Simulation summary

- gas-phase reaction Al(NMe2)3 → Al(NMe2)2 + NMe2: r²SCAN-D4//PBE0-D3(BJ) (remark: not checked against measurements) bond dissociation enthalpy, ΔH_298 353.9 kJ/mol
- the gas-phase reaction ReCp(CO)2(NMe3) → ReCp(CO)2 + NMe3: PBE0-D3(BJ) (remark: not checked against measurements) bond dissociation enthalpy, ΔH_298 171.3 kJ/mol, ΔS of reaction at T = 298 K and p = 1 bar 185 J/(mol K)
- gas-phase reaction TaCl(OH)4 → Ta(OH)4 + Cl: ωB97M(2)//PBE0-D3(BJ) bond dissociation enthalpy, ΔH_298 438.1 kJ/mol
- gas-phase reaction BMe2Ph → BMe2 + Ph: r²SCAN-D4//PBE0-D3(BJ) (remark: not checked against measurements) bond dissociation enthalpy, ΔH_298 448.6 kJ/mol
- gas-phase reaction Y(iPr)3 → Y(iPr)2 + iPr: PBE0-D3(BJ) (remark: not checked against measurements) bond dissociation enthalpy, ΔH_298 235.6 kJ/mol, ΔS of reaction at T = 298 K and p = 1 bar 180 J/(mol K)
- gas-phase reaction Al(allyl)Me2 → AlMe2 + allyl: ωB97M(2)//PBE0-D3(BJ) (remark: not checked against measurements) bond dissociation enthalpy, ΔH_298 293.5 kJ/mol
- gas-phase reaction LaMe3 → LaMe2 + Me: ωB97M(2)//PBE0-D3(BJ) (remark: not checked against measurements) bond dissociation enthalpy, ΔH_298 256.3 kJ/mol
- gas-phase reaction Sn(tBu)(NMe2)3 → Sn(tBu)(NMe2)2 + NMe2: CCSD(T)//PBE0-D3(BJ) (remark: not checked against measurements) bond dissociation enthalpy, ΔH_298 249.3 kJ/mol
- gas-phase reaction AlEt → Al + Et: PBE0-D3(BJ) (remark: not checked against measurements) bond dissociation enthalpy, ΔH_298 260.4 kJ/mol, ΔS of reaction at T = 298 K and p = 1 bar 131 J/(mol K)
- gas-phase reaction CF3 → CF2 + F: PBE0-D3(BJ) bond dissociation enthalpy, ΔH_298 376.9 kJ/mol, ΔS of reaction at T = 298 K and p = 1 bar 135 J/(mol K)
- the gas-phase reaction Zn(iPr-fmd)2 → Zn(iPr-fmd) + iPr-fmd, iPr-fmd: N,N'-diisopropylformamidinato: PBE0-D3(BJ) (remark: not checked against measurements) bond dissociation enthalpy, ΔH_298 357.7 kJ/mol, ΔS of reaction at T = 298 K and p = 1 bar 217 J/(mol K)
- gas-phase reaction WO(NH2)4 → WO(NH2)3 + NH2: CCSD(T)//PBE0-D3(BJ) (remark: not checked against measurements) bond dissociation enthalpy, ΔH_298 292.6 kJ/mol
- gas-phase reaction ZnCl(acac) → Zn(acac) + Cl, acac: acetylacetonato: PBE0-D3(BJ) bond dissociation enthalpy, ΔH_298 443.1 kJ/mol, ΔS of reaction at T = 298 K and p = 1 bar 136 J/(mol K)
- gas-phase reaction Si(CH2tBu)(NMe2)3 → Si(NMe2)3 + CH2tBu: ωB97M-V//PBE0-D3(BJ) bond dissociation enthalpy, ΔH_298 381.2 kJ/mol, Gibbs energy change on reaction at 298 K and 1 bar 310 kJ/mol, Gibbs energy change on reaction at 500 K and 1 bar 262 kJ/mol, Gibbs energy change on reaction at 700 K and 1 bar 214 kJ/mol
- the gas-phase reaction SnPhCl3 → SnCl3 + Ph: CCSD(T)//PBE0-D3(BJ) (remark: not checked against measurements) bond dissociation enthalpy, ΔH_298 326.4 kJ/mol
- the gas-phase reaction TiCl2(OH)2 → TiCl2(OH) + OH: PBE0-D3(BJ) (remark: not checked against measurements) bond dissociation enthalpy, ΔH_298 415.6 kJ/mol, ΔS of reaction at T = 298 K and p = 1 bar 156 J/(mol K)